DFT results

## aqueous [Hf(C9H6NO)(OH)(H2O)5]²⁺, dodecahedral, singlet, ligand bound by 1 phenolic O and 1 ring N; ligand, in any protonation state: 8-hydroxyquinolinate
ωB97M-V/SMD//B3LYP-D4 with no outer waters results
Wiberg bond order from Hf to the ligand's phenolic O: 0.65
Wiberg bond order from Hf to the ligand's ring N: 0.39
Wiberg bond order from Hf to hydroxide: 0.87
lowest Wiberg bond order from Hf to water: 0.30
highest Wiberg bond order from Hf to water: 0.37